AlSc₂N₃ (No. 146)
functional: LDA
directionally averaged hole effective mass (harmonic mean): 0.459 mₑ

Mn₄MgS₆ (No. 148), -3.6% biaxial strain in the (0001) plane
functional: GGA-PBE
net magnetic moment μ: 0.02 μ_B/atom

wurtzite GaSb (No. 186)
functional: BLYP
atomic volume: 32.1 Å^3/atom

GaK₂BO₄ (No. 216), at 2.5 GPa
functional: LDA
atomic volume: 13.2 Å^3/atom

TaN (No. 194)
functional: SCAN
DOS near E_F (about ±0.2 eV): 0.206 states/eV per atom

ST12 C
functional: SCC-DFTB (tight binding)
relative total energy (P63/mmc phase taken as zero): 1021 meV per atom

AlPtZrHf (No. 216), on the lattice of HfZrNiAl
functional: GGA-PBE
DOS near E_F (about ±0.2 eV): 1.527 states/eV per atom
⟨v_F⟩: 2.450 10⁵ m/s

Sn2GeSi (P-4m2)
functional: GGA-PBEsol
atomic volume: 27.7 Å^3/atom

TiLiO₂ (No. 160)
functional: GGA-PBEsol
atomic volume: 9.1 Å^3/atom

Ag₂AuRu (No. 25)
functional: PET-OMat-S (machine-learned potential)
G_VRH: 43.80 GPa
Hill-averaged Young's modulus: 118.6 GPa
Hill-averaged Poisson ratio: 0.354
speed of sound (longitudinal, polycrystalline): 3.901 km/s
transverse sound velocity v_t of the polycrystalline aggregate: 1.852 km/s
elastic-constant Debye temperature T_D: 242.7 K

WTiO₅ (No. 31), -1% biaxial strain in the (010) plane
functional: GGA-PBEsol
unit cell dimension a: 3.737 Å
cell length b: 3.883 Å
c-axis length: 12.39 Å
density ρ: 5.759 g/cm3
⟨d_NN⟩: 1.792 Å
shortest W–neighbor distance in the first coordination shell: 1.750 Å

AlLiBr₄, ultrathin sheet
functional: PET-OMAD-S (machine-learned potential)
mean 2D Young's modulus: 27.66 N/m